Calculated properties

* amorphous SiO2 with 4.1 OH per 100 Å² of surface, ethanol adsorbed, surface cell area 1.45 nm², p = 10 Pa: transition-state theory on rev-vdW-DF2//r2SCAN+rVV10 (remark: not checked against measurements; one patch of a glass that a learned potential made; the slab has a lower form) log10 of the equilibrium fractional coverage by the intact molecule, ignoring reactions (250 °C) -4.0